Calculated properties

| compound | space group | method | remark | highest zone-center phonon [cm⁻¹] |
|---|---|---|---|---|
| Pt4AuCu5 | P4/mmm | PET-OMat-S (machine-learned potential) | without LO-TO splitting | 219 |